Simulation summary

| Compound | System | Theory | Remark | Result |
|---|---|---|---|---|
| (101)-oriented alpha-cristobalite SiO2 with 4.9 Q3 Si-OH surface sites per nm² | band of the bend of OH bonded to Si (mixed with the motion of the slab's own bonds; Si-O stretch of OH bonded to Si; the higher in wavenumber of 2 such; 5 modes per cell) at the reacting site before the step O-H* + MoOCl4 → O-MoOCl3* + HCl, simulation cell of 1.6 nm² | r2SCAN+rVV10 | such values missed their lab check in r2SCAN+rVV10 | ν̃_harm of the band's lowest-wavenumber component 946 cm^-1; ν̃_harm of the band's highest-wavenumber component 981 cm^-1; band position in the harmonic approximation with the electric vector perpendicular to the surface 953 cm^-1; infrared absorption wavenumber (harmonic approx., in-plane field) 969 cm^-1 |
| β-Si3N4(0001) with 6.0 NH2 and 6.0 NH per nm² | band of the rock of NH2 bonded to Si (2 modes per cell) at the reacting site before the step N-H* + SiMe3Cl → N-SiMe3* + HCl, 1.5 nm² cell | r2SCAN+rVV10 | such values missed their lab check in r2SCAN+rVV10 | ν̃_harm of the band's lowest-wavenumber component 853 cm^-1; ν̃_harm of the band's highest-wavenumber component 884 cm^-1 |
| clean Si(001)-2×1 | band of the rock of CH3 bonded to Si (mixed with the wag of SiH2 bonded to C and Ge; 2 modes per cell) at the reacting site after the step SiH3CH3(g) → SiH2CH3* + H* (at the two atoms of one dimer (bare Si and bare Ge)), 2.4 nm² cell | r2SCAN+rVV10 | the product may have lower forms | ν̃_harm of the band's lowest-wavenumber component 855 cm^-1; ν̃_harm of the band's highest-wavenumber component 883 cm^-1; band position in the harmonic approximation with the electric vector perpendicular to the surface 855 cm^-1; infrared absorption wavenumber (harmonic approx., in-plane field) 860 cm^-1 |
| (10-10) surface of AlN with one NH2 group bonded to each outermost aluminum and one hydrogen atom to each outermost nitrogen | band of the bend of NH bonded to three Al (the lower in wavenumber of 2 such; 2 modes per cell) at the reacting site before the step N-H* + HfCl4 → N-HfCl3* + HCl, simulation cell of 0.9 nm² | r2SCAN+rVV10 | - | ν̃_harm of the band's lowest-wavenumber component 940 cm^-1; ν̃_harm of the band's highest-wavenumber component 963 cm^-1 |
| OH/H-terminated Ge(100)-(2×1) (one of each per dimer, all OH on the same side of the dimer row) | band of the Ge-O stretch of OH bonded to Ge (2 modes per cell) at the reacting site after the step O-H* + SiMe3(NMe2) → O-SiMe3* + HNMe2, simulation cell of 1.3 nm² | r2SCAN+rVV10 | the product may have lower forms | ν̃_harm of the band's lowest-wavenumber component 652 cm^-1; ν̃_harm of the band's highest-wavenumber component 656 cm^-1 |
| hydroxylated α-Al2O3(0001) surface with 15.3 bridging OH groups per nm² | band of the bend of OH bonded to two Al (the 2nd highest in wavenumber of 3 such; 2 modes per cell) at the reacting site before the step O-H* + SiMe2(NMe2)2 → O-SiMe2(NMe2)* + HNMe2, simulation cell of 1.4 nm² | r2SCAN+rVV10 | such values missed their lab check in r2SCAN+rVV10; less sure, as it couples to atoms that were held | ν̃_harm of the band's lowest-wavenumber component 806 cm^-1; ν̃_harm of the band's highest-wavenumber component 818 cm^-1 |
| hydroxylated monoclinic HfO2(-111), with 2.3 terminal OH and 2.3 bridging OH per nm² | band of the antisymmetric Mo-O stretch of O bonded to Hf and Mo (mixed with the bend of OH bonded to two Hf; 3 modes per cell) at the reacting site after the step O-H* + MoO2Cl2 → O-MoO2Cl* + HCl, 1.3 nm² cell | r2SCAN+rVV10 | such values missed their lab check in r2SCAN+rVV10; the product may have lower forms | ν̃_harm of the band's lowest-wavenumber component 804 cm^-1; ν̃_harm of the band's highest-wavenumber component 833 cm^-1; band position in the harmonic approximation with the electric vector perpendicular to the surface 824 cm^-1 |